gas-phase dissociative ionization e⁻ + tBuF → CH3CFCH3 + CH3⁺ + 2 e⁻, parent molecule: tert-butyl fluoride by r2SCAN-D4//ωB97X-D3(BJ) -> 0 K thermochemical threshold energy 13.56 eV